Calculated properties

We ran optB88-vdW//rev-vdW-DF2 on the reaction Ti(N(CH3)2)4(g) + 13 AlH(CH3)2(g) → Al3Ti(s) + 4 Al(N(CH3)2)(CH3)2(g) + 6 Al(CH3)3(g) + 13/2 H2(g) (remark: this method missed its lab check, putting depositions too far uphill) and found that its electronic reaction energy is -6.65 eV, its reaction free energy with each gas at 1 bar (200 °C) is -6.33 eV, its reaction free energy with each gas at 1 bar (300 °C) is -6.34 eV and its reaction free energy with each gas at 1 bar (400 °C) is -6.34 eV.

When a silicon-on-aluminum substitution in tetragonal CuAl2 [I4/mcm] (Δμi ≤ 0 and vacancy E_f ≥ 0 as the only bounds on the rich limits, no limits from other compounds) is calculated with PBEsol on r²SCAN geometries (remark: not checked against measurements), the solution energy (Cu-rich, Si from bulk Si) is 0.00 eV and the solution energy (Al-rich, Si from bulk Si) is 0.26 eV.